GaAl2SI5 in P-1 by r2SCAN => ρ 3.28 g/cc, formation energy with respect to competing phases 20 meV/atom, atomisation energy per atom 2.91 eV/atom
KSbP2S6 in No. 4 by r2SCAN+rVV10 => ρ 2.82 g/cc, formation energy with respect to competing phases -28 meV/atom, atomisation energy per atom 3.51 eV/atom